Computed values

At the r²SCAN level, Sc<sub>3</sub>As<sub>2</sub>S (Immm) (-3% equibiaxial strain in (100), other strain components zero) shows a mean distance to the nearest neighbour of 2.616 Å, a shortest distance from Sc to its first shell of neighbours of 2.616 Å and a longest distance from Sc to its first shell of neighbours of 2.663 Å.

According to r²SCAN, WC-type MoP (under +1.2% shear between [11-20] and [0001]) has a mean distance to the nearest neighbour of 2.441 Å, a shortest distance from Mo to its first shell of neighbours of 2.441 Å and a longest distance from Mo to its first shell of neighbours of 2.466 Å.

At the r²SCAN level, SnGe5N8 (F-43m) (+1.6% biaxial strain in the (001) plane, other dimensions held) shows a mean distance to the nearest neighbour of 1.977 Å, a shortest distance from Sn to its first shell of neighbours of 2.042 Å and a longest distance from Sn to its first shell of neighbours of 2.042 Å.

According to r²SCAN, AlRuAs (P4/nmm) (on the lattice of MgRuAs) has a mean distance to the nearest neighbour of 2.614 Å and a mean distance from the Al site to its 10 nearest neighbours of 2.810 Å.